| Compound | System | Theory | Remark | EB(Hf 4f7/2) − EB(substrate Hf 4f7/2) [eV] |
|---|---|---|---|---|
| amorphous HfO₂ with 6.7 F atoms/nm² | surface Hf atom (bonded to 7 O, and to O of the adsorbate; 4.6 Å below the adsorbate-free surface's top heavy atom) beside reacted HCOOH (split into CHO2 (on Hf) and H (on O)), θ = 0.84 nm⁻² | PBEsol ΔSCF on r2SCAN+rVV10 geometries | its lab check passed, but had no case like this; one small patch, and a learned potential made the glass; the surface is metastable, as it has a lower form; other products may be lower; less sure for a transition metal in a compound | -0.17 |